{"compound": "HfAu2", "space_group": "I4/mmm", "method": "r2SCANh", "magnetic moment per atom [Bohr magnetons per atom]": 0.10}
{"compound": "face-centered cubic iridium", "method": "rev-vdW-DF2", "magnetic moment per atom [Bohr magnetons per atom]": 0.00}
{"compound": "CePt", "space_group": "Cmcm", "method": "optB86b-vdW", "magnetic moment per atom [Bohr magnetons per atom]": 0.30}
{"compound": "rock-salt uranium(II) oxide", "method": "r2SCAN+rVV10", "magnetic moment per atom [Bohr magnetons per atom]": 1.06}
{"compound": "iseite (Mn2Mo3O8)", "method": "revTPSS", "magnetic moment per atom [Bohr magnetons per atom]": 0.00}
{"compound": "monoclinic CuF2", "space_group": "P21/c", "method": "RPBE", "remark": "in its own antiferromagnetic order", "magnetic moment per atom [Bohr magnetons per atom]": 0.00}
{"compound": "MnGeO3", "space_group": "Pbca", "method": "PBE0", "remark": "in its own antiferromagnetic order", "magnetic moment per atom [Bohr magnetons per atom]": 0.00}
{"compound": "cobaltous carbonate", "space_group": "R-3c", "method": "r2SCAN0", "remark": "in its own antiferromagnetic order", "magnetic moment per atom [Bohr magnetons per atom]": 0.00}
{"compound": "MnNi", "space_group": "P4/mmm", "method": "rVV10", "remark": "in its own antiferromagnetic order", "magnetic moment per atom [Bohr magnetons per atom]": 0.00}
{"compound": "copper(II) aluminate spinel", "method": "r2SCAN+D4", "remark": "in its own antiferromagnetic order", "magnetic moment per atom [Bohr magnetons per atom]": 0.00}
{"compound": "trinickel disulphide", "space_group": "R32", "method": "vdW-DF-cx", "magnetic moment per atom [Bohr magnetons per atom]": 0.00}
{"compound": "fcc Ca", "space_group": "Fm-3m", "method": "HSE06", "magnetic moment per atom [Bohr magnetons per atom]": 0.00}
{"compound": "lacunar spinel GaMo4S8", "space_group": "F-43m", "method": "revPBE+D3", "magnetic moment per atom [Bohr magnetons per atom]": 0.08}
{"compound": "Pb2(VO)3(SeO3)5", "space_group": "Pnma", "method": "r2SCAN+D3", "remark": "in its own antiferromagnetic order", "magnetic moment per atom [Bohr magnetons per atom]": 0.00}
{"compound": "NiSO4", "space_group": "Cmcm", "method": "PBE", "remark": "in its own antiferromagnetic order", "magnetic moment per atom [Bohr magnetons per atom]": 0.00}
{"compound": "Pd2TiIn", "space_group": "Fm-3m", "method": "AM05", "magnetic moment per atom [Bohr magnetons per atom]": 0.00}